With r²SCAN+U+rVV10, we obtain for Cd2 Cl8 Mn1 Pb1 [P2/m] a hole mass (along [10−1]) of 0.77 m_e, a hole mass (along b) of 1.1 m_e and a hole mass (at 3° from [101]) of 8.3 m_e.

Calculations on Li12Mn2O9 [P1] with r²SCAN+U yield a hole mass (at 13° from a) of 8.1 m_e, a hole mass (at 10° from the normal to the ac plane) of 23 m_e and a hole mass (at 8° from the normal to the ab plane) of 27 m_e.

Calculations on Al1 Ca1 O6 Sc1 Si1 [P21/c] with DFT-r2SCAN yield a hole mass (at 20° from the normal to the bc plane) of 3.2 m_e, a hole mass (along b) of 8.7 m_e and a hole mass (at 20° from c) of 16 m_e.

Calculations on O5 Rb2 Si1 Zr1 [Pnma] with DFT-r2SCAN yield a hole mass (along b) of 0.94 m_e, a hole mass (along c) of 11 m_e and a hole mass (along a) of 20 m_e.

With r²SCAN+rVV10, we obtain for B2 Br8 Cs1 Rb1 [P-3] a hole mass (in the ab plane) of 5.3 m_e and a hole mass (along c) of 14 m_e.

Calculations on Co1 Ga2 O6 Te1 [C2/c] with r²SCAN+U yield a hole mass (at 4° from c) of 4.5 m_e, a hole mass (at 4° from the normal to the bc plane) of 7.4 m_e and a hole mass (along b) of 17 m_e.

With DFT-r2SCAN, we obtain for Br1 Cl2 Na3 [P-3m1] a hole mass (in the ab plane) of 1.7 m_e.

Calculations on F1 Np1 O1 [Pmmn] with DFT-r2SCAN yield a hole mass (along b) of 9.6 m_e and a hole mass (along a) of 49 m_e.